Computed values

gaseous SiCl4(PMe3) (name: tetrachloro(trimethylphosphine)silicon) was studied in r2SCAN-D4//ωB97X-D3(BJ) (remark: not checked against measurements), where its ionization energy without geometry relaxation equals 9.03 eV, its adiabatic IE to a weakly bound cationic complex of fragments equals 7.43 eV, its AEA equals 0.84 eV and its vertical detachment energy of the anion equals 1.98 eV. CH3CCH on N-terminated ε-TaN(10-11) was studied in optB88-vdW//rev-vdW-DF2 (remark: the same calculation in rev-vdW-DF2 missed its lab check), where its adsorption energy (negative values indicate binding) equals -3.49 eV and its ΔE_form (ref. CH4(g) and H2(g)) equals 1.28 eV.